First-principles data

r2SCAN meta-GGA predicts that the (100) face of Ga₅Al₄SbAs₆P₂ (Imm2) has a surface energy of 0.8 J/m². r2SCAN meta-GGA gives Ni₂FeGa (P4/mmm) an atomic volume of 12 Å3/atom. r2SCAN meta-GGA gives KMg₃Pd(AsO₄)₃ (C2/c) an atomic volume of 12 Å3/atom. r2SCAN meta-GGA predicts that ScTc2 (Fd-3m) has an energy relative to competing phases of 35 meV per atom. r2SCAN meta-GGA predicts that the (111) surface of Cu9Sn8 (Fmm2) (slab: large) has an energy of hydrogen adsorption with the regularized-restored SCAN (r²SCAN) functional of -0.18 eV, a ΔE_CO* (r2SCAN) of -1.26 eV and a r2SCAN adsorption energy of H relative to that of CO of 1.09 eV. r²SCAN+rVV10 gives HgIn₂TiS₆ (I4₁/amd) a formation enthalpy of -0.8 eV atom⁻¹. r2SCAN meta-GGA predicts that the (110) face of CuAl2-type Ta₂Ni (I4/mcm) (remark: on the first side of (110), nearest to Ni and Ta) has an energy barrier for H₂ dissociation from the molecularly adsorbed state (r²SCAN) of 0.14 eV, a r2SCAN TS energy for H₂ dissociation relative to the gas-phase molecule and clean surface of -0.13 eV and a r2SCAN final-state (FS) energy of H₂ split into neighbouring adsorbates of -0.53 eV. r2SCAN meta-GGA predicts that Zr4Pb3C2 (P-6m2) has an atomic volume of 20 Å3/atom. r2SCAN meta-GGA predicts that MnAuHg (P4mm) has a formation enthalpy of -0.1 eV atom⁻¹. the study of a defect in HSE06 (with r²SCAN+rVV10's lattice and size correction) predicts that a substitutional Br impurity at the Te site in BiMg₃Al₅Te₉ (P1) has a bromine donor binding energy below the conduction band edge with the HSE06 hybrid functional of 0.26 eV, a defect acceptor charge transition level (CTL) relative to E_V from the HSE06 hybrid functional of 1.87 eV and a HSE06 energy separation between the deepest defect level and the nearest band edge of 0.26 eV. HSE06 hybrid DFT predicts that CuIn₃P₂Te₂ (P-4m2) has a calculated energy gap of 0.8 eV. r2SCAN meta-GGA predicts that Na₃GaSiO₅ (Pna2₁) has a net magnetization of 0.0 Bohr magnetons per atom. r²SCAN+rVV10 gives the (100) surface of Ni23Ge6Se4 (Cm) a surface energy of 0.5 J/m². r²SCAN+rVV10 gives Cs₂MgSe₂ (Ibam) a formation enthalpy of -1.5 eV atom⁻¹. r2SCAN meta-GGA predicts that CdTi₄(AsO₄)₆ (R-3) has a B_0 of 61 GPa. r2SCAN meta-GGA gives the (0001) face of Mg₃Ni₂ (P-3m1) (remark: on (0001), next to Ni) a r2SCAN final-state (FS) energy of H₂ split into neighbouring adsorbates of -0.92 eV.